Computed values

Compound, Symmetry, Theory, Average distance between Rb and its 12 nearest neighbours [Å], Average distance between K and its 12 nearest neighbours [Å]
KRbI2O6, Pm, r2SCAN meta-GGA, 3.214, 3.210